Calculated properties

TiAg₈ (I4/mmm, #139) by HSEsol (remark: doubtful: the run may have ended in a false, metastable or unconverged electronic or spin state) → density of states within about 0.4 eV of the Fermi level 0.347 states/eV per atom, spin polarisation near the Fermi level 12.21 %, largest spin moment on one atom 1.441 μB
Hf₆Zn₄InPb (I4/mmm, #139) by r2SCAN → density of states within about 0.4 eV of the Fermi level 0.682 states/eV per atom, shear modulus (Hill average) 49.79 GPa, Young's modulus (Hill average) 129.6 GPa, highest zone-centre vibration of the computed cell 190.6 cm⁻¹, energy of mixing from Hf3Zn2In and Hf3Zn2Pb in the P4/mmm structure -0.991 meV/atom, Poisson's ratio (Hill average) 0.301
Co5Ag3 (P1), Mg substituting for Ag (next to 6 Ag and 6 Co), 1 in 12 by HSE06 (remark: doubtful: the cells may be in different spin or electronic states, so their differences needn't come from the stated change) → density of states within about 0.4 eV of the Fermi level 0.242 states/eV per atom, spin polarisation near the Fermi level -12.22 %, net spin moment of the cell 41.11 μB, largest spin moment on one atom 2.249 μB
SrNi3Si2 (P63/mmc), neutral Ni vacancy (7-fold site), 36-atom cell by WC → density of states within about 0.4 eV of the Fermi level 0.511 states/eV per atom
Cu₇Zn (Fm3̄m, #225), neutral V_Cu defect (next to 10 Cu and 2 Zn), 32 atoms per supercell by HSE12s → density of states within about 0.4 eV of the Fermi level 0.225 states/eV per atom
Ba₂Au₄AlGe₃ (P4̄m2, #115) by HSE06 → density of states within about 0.4 eV of the Fermi level 0.391 states/eV per atom
Ba₂MgAg₃Sn₄ (P4̄m2, #115), neutral Nᵢ defect, 30 atoms per supercell by r2SCAN → density of states within about 0.4 eV of the Fermi level 0.405 states/eV per atom
VRh₃ (Pm3̄m, #221) by r2SCAN+rVV10 → density of states within about 0.4 eV of the Fermi level 0.660 states/eV per atom
Pd₈Al₇Ir (P1, #1), two solute atoms far from each other by r2SCAN+SOC (remark: doubtful: the average over energy may be far from the value at the Fermi level itself, and can even change the other way) → density of states within about 0.4 eV of the Fermi level 0.377 states/eV per atom
YPd₇ (Fm3̄m, #225), neutral V_Y defect, 32 atoms per supercell by optPBE-vdW (remark: doubtful) → density of states within about 0.4 eV of the Fermi level 1.199 states/eV per atom
Zr₂InGa₂ (P4/mbm, #127), neutral Zrᵢ defect, 30 atoms per supercell by vdW-DF3-opt1 → density of states within about 0.4 eV of the Fermi level 0.539 states/eV per atom
γ′-trinickel aluminide (Pm3̄m, #221), In_Al defect, 25% In-doped by PBEsol → density of states within about 0.4 eV of the Fermi level 1.007 states/eV per atom, spin polarisation near the Fermi level -24.93 %, net spin moment of the cell 2.689 μB, largest spin moment on one atom 0.244 μB
LaFeAl₁₁ (P1̄, #2), neutral V_Al defect (next to 12 Al, 1 Fe and 1 La), 26 atoms per supercell by LDA → density of states within about 0.4 eV of the Fermi level 0.473 states/eV per atom
Hf3CN2 (P-1), neutral Hf vacancy (site 1 of 4), 24-atom cell by optB88-vdW → density of states within about 0.4 eV of the Fermi level 0.175 states/eV per atom
BaAs₃ (C2/m, #12) by revTPSS → density of states within about 0.4 eV of the Fermi level 0.131 states/eV per atom
Y₅Rh₂Pt (Fmmm, #69), neutral Yᵢ defect, 32 atoms per supercell by r2SCAN+rVV10 → density of states within about 0.4 eV of the Fermi level 0.751 states/eV per atom